First-principles data

crystal & symmetry & case & method & remark & electron affinity [eV] \\
\hline
GeSb2Te4 & R3m & nanosheet, 1 monolayer & rev-vdW-DF2 & doubtful & 4.95 \\
BiSbSe2Te & R3m & nanosheet, 3L & HSE06@PBE & - & 4.60 \\
ZnI2 & P42/nmc & nanosheet, 1 monolayer & SCAN & - & 3.04 \\
MoSeTe & P3m1 & sheet, 4 layers & rev-vdW-DF2 & doubtful & 5.19 \\
MgScAlO4 (11-20) & R3m & thickness t = 8.2 Å & HSE06 & - & 1.60 \\
YTaO4 & P21 & (001) surface, 10.6 Å film & PBEsol & - & 1.03 \\
MgWO4 & I41/amd & (110) surface, 4.8 Å film & PBE0@PBE & - & 3.00 \\
Hf4TiSnS12 & P-1 & sheet, 1 layer & HSE06 & - & 5.55 \\